Calculated properties

Crystal & Symmetry & Case & Method & Remark & Result \\
\hline
In4N2PBi & P3m1 & - & DFT (r2SCAN) & - & electronic density of states near the Fermi level (within about 0.2 eV) 0.233 states/eV per atom \\
SrCaPt3Zn & R3m & +1.5% uniaxial strain along [1-100], other dimensions held & BEEF-vdW & - & electronic density of states near the Fermi level (within about 0.2 eV) 0.326 states/eV per atom; E_strained − E_unstrained 2.101 meV/atom; uniaxial stress (+ tensile, − compressive) 2.237 GPa \\
TaMo2CrO6 & R3 & - & r2SCAN+rVV10 & doubtful & electronic density of states near the Fermi level (within about 0.2 eV) 0.225 states/eV per atom; spin polarization ratio near the Fermi energy -97.22 %; largest local magnetic moment (spin contribution) 2.327 μ_B \\
MgTaCo2 & P4/mmm & +1.6% biaxial (001) strain at constant perpendicular cell length & DFT-PBEsol & - & electronic density of states near the Fermi level (within about 0.2 eV) 0.797 states/eV per atom; ⟨vF⟩ 2.635 10⁵ m/s; spin polarization ratio near the Fermi energy 24.87 %; largest local magnetic moment (spin contribution) 0.337 μ_B; E_strained − E_unstrained 8.708 meV/atom; avg. in-plane stress (+ = tension) 5.894 GPa \\
HfNb2Mo3 & Cmmm & same cell size and shape as TiNb2Mo3 & DFT (r2SCAN) & - & electronic density of states near the Fermi level (within about 0.2 eV) 0.913 states/eV per atom \\
Hf2C & P-31m & - & DFT-PBEsol & - & electronic density of states near the Fermi level (within about 0.2 eV) 0.833 states/eV per atom \\
WCo2Ni & I4/mmm & - & DFT (r2SCAN) & - & electronic density of states near the Fermi level (within about 0.2 eV) 1.046 states/eV per atom; ⟨vF⟩ 2.402 10⁵ m/s \\
CuGaSTe & P-3m1 & - & DFT (LDA) & - & electronic density of states near the Fermi level (within about 0.2 eV) 0.604 states/eV per atom \\
Sn7C & P-43m & - & DFT-PBEsol & - & electronic density of states near the Fermi level (within about 0.2 eV) 0.369 states/eV per atom \\
RuAu3 & Pm-3m & same cell size and shape as RuPt3 & BEEF-vdW & - & electronic density of states near the Fermi level (within about 0.2 eV) 1.282 states/eV per atom; ⟨vF⟩ 2.640 10⁵ m/s \\
L12 TaRh3 & Pm-3m & -3.6% uniaxial strain along [110] & hybrid DFT (HSE06) & - & electronic density of states near the Fermi level (within about 0.2 eV) 0.334 states/eV per atom; ⟨vF⟩ 7.101 10⁵ m/s; E_strained − E_unstrained 30.35 meV/atom; uniaxial stress (+ tensile, − compressive) -19.77 GPa \\
Ba2AuCu & Amm2 & - & DFT (LDA) & - & electronic density of states near the Fermi level (within about 0.2 eV) 0.727 states/eV per atom; ⟨vF⟩ 4.293 10⁵ m/s \\
TiNbRu & I4mm & - & DFT-PBEsol & - & electronic density of states near the Fermi level (within about 0.2 eV) 0.417 states/eV per atom; ⟨vF⟩ 5.763 10⁵ m/s; modulus of rigidity (Hill average) 100.6 GPa; Young's modulus (Voigt–Reuss–Hill average) 260.2 GPa; c11 366.2 GPa; c12 132.9 GPa \\
CaLaAgCu & F-43m & - & hybrid DFT (HSE06) & - & electronic density of states near the Fermi level (within about 0.2 eV) 0.603 states/eV per atom; ⟨vF⟩ 5.398 10⁵ m/s \\
SrSnN & P4/nmm & - & hybrid DFT (HSE06) & - & electronic density of states near the Fermi level (within about 0.2 eV) 0.157 states/eV per atom; modulus of rigidity (Hill average) 39.39 GPa; Young's modulus (Voigt–Reuss–Hill average) 98.90 GPa; c11 90.61 GPa; c12 51.59 GPa; c13 32.21 GPa \\
Ta2AsP & Pmc21 & same cell size and shape as Mo2AsP & AM05 & - & electronic density of states near the Fermi level (within about 0.2 eV) 0.240 states/eV per atom \\